According to r2SCAN, Al2 Zn1 in No. 164 has a wavelength of the dip in reflectivity of 740 nm and a dip reflectivity R_dip of 83 %.
According to r2SCAN, Ca2 P1 Pt8 in No. 38 has a mean atomic volume of 18 Å³ per atom.
At the r2SCAN level, In1 Rh5 Si2 Y2 in No. 127 shows a colour parameter L* of 77, a colour parameter a* of -1, a yellowness (b*) of 10 and a C*_ab of 10.
According to r2SCAN, C9H13CuN4S4 in P-1 has a r2SCAN band gap without spin-orbit coupling of 0.83 eV.
According to r2SCAN shifted to the HSE06 gap, AcRuO4Cl in C2/m has a computed absorption edge offset above E_g of 0.17 eV, a lowest photon energy with direct absorption coefficient α_dir ≥ 10 μm⁻¹ of 2.75 eV, a 589 nm absorption coefficient due to k-conserving transitions of 0.00 per μm and an ideal solar cell efficiency for a 0.5 μm thick absorber with direct absorption only of 9.6 %.
At the r2SCAN level, As3 Ni4 P1 Y2 in No. 115 shows a R at λ = 450 nm of 49 %, a R at λ = 550 nm of 50 %, a R at λ = 633 nm of 49 % and a R at λ = 650 nm of 49 %.
At the r2SCAN level, Nb14 Sn1 Ti1 in No. 123 shows an ε_2 at 3 eV excluding the intraband (Drude) term of 19 and an ε_2 at 5 eV excluding the intraband (Drude) term of 16.
According to r2SCAN+U, H1 Mn1 O7 P2 in No. 14 has a Mn 3d orbital occupancy per atom of 4.8, an occupied Mn 3d band center relative to the valence band maximum of -3.26 eV, a H 1s orbital occupancy per atom of 0.4, an occupied H 1s band center relative to the valence band maximum of -7.97 eV, a P 3p orbital occupancy per atom of 1.1 and an occupied P 3p band center relative to the valence band maximum of -5.79 eV.
According to r2SCAN+rVV10 shifted to the HSE06 gap, Ca5 S11 Sn3 in No. 2 has a refractive index at 589 nm in a direction 22° from the b axis of 2.36, a principal index of refraction at λ = 589 nm with vibration direction 38° from c of 2.41 and a refractive index for 589 nm light polarised at an angle of 51° to the a-axis of 2.46.
At the r2SCAN level, La2WO6 in C2/c shows a splitting of the top two valence bands of 0.22 eV.
According to r2SCAN, Cu2 P1 S3 in No. 44 has a mean Bader charge on copper atoms of 0.56 e, a mean Bader charge on phosphorus atoms of 0.93 e and a mean Bader charge on sulfur atoms of -0.68 e.
According to r2SCAN, Al6 Pd1 Sc2 in No. 164 has a bare intraband plasma frequency ħω_p of 4.31 eV, a smallest principal Drude plasma energy ħω_p of 4.24 eV, a position of the lowest plasmon resonance of 15.67 eV, a plasmonic quality factor −ε_1/ε_2 at 633 nm of 0.16, a solar absorptance of an opaque sample of 38 % and a T_vis of a 10 nm film of 21 %.
According to r2SCAN, Pt5 W1 in No. 189 has a principal EFG component V_zz at the W site of 4.31 ×10²¹ V/m² and an EFG asymmetry parameter η at the W site of 0.00.
At the r2SCAN level, Co1 Mn1 Rh1 Ti1 in No. 216 shows a mean Bader charge on titanium atoms of 1.47 e, a mean Bader charge on manganese atoms of 0.54 e, a mean Bader charge on cobalt atoms of -0.58 e and a mean Bader charge on rhodium atoms of -1.43 e.
According to r2SCAN+U, Cs1 F9 Ni2 Ra2 in No. 160 has an energy above the ground-state hull of 5 meV/atom, a ρ_calc of 6.63 g/cm³ and a formation energy E_f calculated with spin–orbit coupling (SOC) of -3.197 eV/atom.
According to r2SCAN, Y2RuIr3Ge4 in P-4m2 has an interband ε_2 averaged over 800–2500 nm of 32.
According to r2SCAN+rVV10, As4 Ba3 Ca3 P2 in No. 189 has a nearest-neighbour P–P distance of 2.39 Å, a nearest-neighbour As–As distance of 2.44 Å, a Ca–As nearest-neighbor distance of 3.08 Å and a Ba–P nearest-neighbor distance of 3.15 Å.
According to r2SCAN, Au1 Co1 Y2 in No. 123 has an interband ε_2 averaged over 800–2500 nm of 25.
According to r2SCAN, Tl2Ca2PuO6 in C2/m has a mean atomic volume of 18 Å³ per atom.
According to r2SCAN+U, Bi1 F6 Mn1 Na1 in No. 163 has a mean Bader charge on sodium atoms of 0.90 e, a mean Bader charge on bismuth atoms of 2.27 e, a mean Bader charge on manganese atoms of 1.66 e and a mean Bader charge on fluorine atoms of -0.81 e.
According to r2SCAN+U, Ba2LaFeO6 in Fm-3m has a magnitude of the O quadrupole coupling constant of 5.57 MHz and a highest nuclear quadrupole resonance frequency of oxygen of 1.67 MHz.
According to r2SCAN+rVV10, C20H24BrNO3 in No. 1 has a m_e* at 21° from a of 4.6 mₑ and an effective electron mass at 16° to the [110] direction of 7.6 mₑ.
According to r2SCAN+rVV10, Cs1 Pb1 Sc1 Te3 in No. 11 has a mean Cs Bader volume of 40.3 Å3, a mean Pb Bader volume of 30.5 Å3, a mean Sc Bader volume of 12.1 Å3 and a mean Te Bader volume of 47.4 Å3.
According to r2SCAN, double perovskite Ba2CdWO6 has an O 2p orbital occupancy per atom of 5.1 and an occupied O 2p band center relative to the valence band maximum of -1.94 eV.
At the r2SCAN level, Al2 Rh1 Ru1 in No. 123 shows a mean atomic volume of 13 Å³ per atom.
At the r2SCAN+rVV10 level, Mg4 Mn1 Se1 Te4 in No. 82 shows a magnitude of the Mn quadrupole coupling constant of 0.682 MHz, a highest nuclear quadrupole resonance frequency of manganese of 0.205 MHz, a principal EFG component V_zz at the Te site of 2.17 ×10²¹ V/m², an EFG asymmetry parameter η at the Te site of 0.93, a principal EFG component V_zz at the Se site of -0.55 ×10²¹ V/m² and an EFG asymmetry parameter η at the Se site of 0.00.
At the r2SCAN level, As1 Ce1 Gd1 in No. 139 shows a product of resistivity and electron mean free path along the least favourable axis of 90.0 ×10⁻¹⁶ Ω m² and a spin polarisation of the current of 32 %.
According to r2SCAN+rVV10, In2 Se1 Te2 in No. 9 has a second-order elastic constant C44 of 7.3 GPa, a second-order elastic constant C55 of 11.1 GPa, a second-order elastic constant C66 of 16.8 GPa, a second-order elastic constant C15 of 4.4 GPa, a second-order elastic constant C25 of -5.0 GPa and a second-order elastic constant C35 of -1.8 GPa.
According to r2SCAN+SOC, At1 F1 Sr1 in No. 129 has a bandgap (r2SCAN, SOC included) of 3.11 eV.
At the r2SCAN+U level, Ba2 Co9 O14 in No. 148 shows an average electron effective mass of 2.10 mₑ.
At the r2SCAN level, Ba1 O13 S4 in No. 15 shows a Ba 5p orbital occupancy per atom of 6.0, an occupied Ba 5p band center relative to the valence band maximum of -9.82 eV, a S 3p orbital occupancy per atom of 1.3, an occupied S 3p band center relative to the valence band maximum of -6.11 eV, an O 2p orbital occupancy per atom of 4.7 and an occupied O 2p band center relative to the valence band maximum of -2.96 eV.
At the r2SCAN+SOC level, Ba2 O8 P2 Sr1 in No. 166 shows a valence-band spin-splitting energy of 0.00 meV, a linear-in-k valence-band spin-splitting parameter of 0.00 eV Å, a SOC-induced conduction-band spin splitting of 0.00 meV and a conduction-band spin-splitting coefficient α of 0.00 eV Å.